{"compound": "La₂ScInN", "space_group": "P4/mmm", "method": "DFT (PBEsol)", "remark": "without LO-TO splitting", "ω_max(Γ) [1/cm]": 351}
{"compound": "Pt₃Te₂", "space_group": "Cmcm", "method": "PET-OMat-S (machine-learned potential)", "remark": "without LO-TO splitting", "ω_max(Γ) [1/cm]": 175}